## monoclinic (P21/c) ZrO2 with Sn on 12.5% of the cation sites, stress-free, one quasi-random Zr28Sn4O64 cell
r²SCAN+rVV10 results
average Bader charge of Sn: 2.60 e
average Bader charge of Zr: 2.68 e
average Bader charge of O: -1.34 e

## monoclinic (P21/c) Hf0.5Zr0.5O2 with Sn on 6.25% of the cation sites and uncompensated vacancies on 1.56% of the O sites, stress-free, one quasi-random Hf15Zr15Sn2O63 cell
r²SCAN+rVV10 results
average Bader charge of Sn: 2.04 e
average Bader charge of Hf: 2.72 e
average Bader charge of Zr: 2.68 e
average Bader charge of O: -1.35 e

## HfO₂, tetragonal, S.G. P42/nmc, 18.8% of cation sites occupied by Sn, cell and ions relaxed to zero stress, single Hf₂₆Sn₆O₆₄ SQS cell
r²SCAN+rVV10 results
remark: the tetragonal cell is distorted, and is tetragonal only on average
average Bader charge of Sn: 2.59 e
average Bader charge of Hf: 2.73 e
average Bader charge of O: -1.35 e

## Pca21-phase HfO₂ with tin on 6.25% of its cation sites and charge-uncompensated vacancies on 3.12% of its O sites, cell and ions relaxed to zero stress, single Hf₃₀Sn₂O₆₂ SQS cell
r²SCAN+rVV10 results
average Bader charge of Sn: 1.45 e
average Bader charge of Hf: 2.72 e
average Bader charge of O: -1.36 e

## tetragonal HfO₂ in P42/nmc with Sn at 3.12% of the cation sites and uncompensated O vacancies at 3.12% of the O sites, cell and ions relaxed to zero stress, single Hf₃₁SnO₆₂ SQS cell
r²SCAN+rVV10 results
average Bader charge of Sn: 0.43 e
average Bader charge of Hf: 2.73 e
average Bader charge of O: -1.37 e

## antipolar orthorhombic (Pbca) Hf₀.₅Zr₀.₅O₂ where Sn occupies 6.25% of the cation sites and uncompensated vacancies occupy 3.12% of the O sites, cell and ions relaxed to zero stress, single Hf₁₅Zr₁₅Sn₂O₆₂ SQS cell
r²SCAN+rVV10 results
average Bader charge of Sn: 1.45 e
average Bader charge of Hf: 2.72 e
average Bader charge of Zr: 2.68 e
average Bader charge of O: -1.35 e

## polar orthorhombic (Pca21) HfO2 with Sn on 25% of the cation sites, stress-free, one quasi-random Hf24Sn8O64 cell
r²SCAN+rVV10 results
average Bader charge of Sn: 2.60 e
average Bader charge of Hf: 2.73 e
average Bader charge of O: -1.35 e

## Hf₀.₅Zr₀.₅O₂, tetragonal, S.G. P42/nmc, 12.5% of cation sites occupied by Sn, cell and ions relaxed to zero stress, single Hf₁₄Zr₁₄Sn₄O₆₄ SQS cell
r²SCAN+rVV10 results
average Bader charge of Sn: 2.59 e
average Bader charge of Hf: 2.74 e
average Bader charge of Zr: 2.70 e
average Bader charge of O: -1.35 e